## hydroxylated monoclinic HfO2 (-111) facet with 2.3 terminal OH and 2.3 μ-OH groups per nm², Cl atom (bonded to Ga) of intact adsorbed GaCl3, adsorbate coverage of 0.76 per nm²
r²SCAN+rVV10 results
length of the Cl–Ga bond: 2.14 Å
height relative to the topmost heavy atom of the surface before adsorption: 3.2 Å